Simulation summary

La(C3H2O4)(H2O)8⁺ (aq), capped square antiprismatic, singlet, ligand bound by 1 carboxyl O; ligand, in any protonation state: malonate | ωB97M-V/SMD//B3LYP-D4 with 12 explicit outer waters | total IAO charge on the outer water molecules 0.20 e
Sc(C2O4)(H2O)5⁺ (aq), capped trigonal prismatic, singlet, ligand bound by 2 carboxyl O; ligand, in any protonation state: oxalate | ωB97M-V/SMD//B3LYP-D4 with 12 explicit outer waters | total IAO charge on the outer water molecules 0.50 e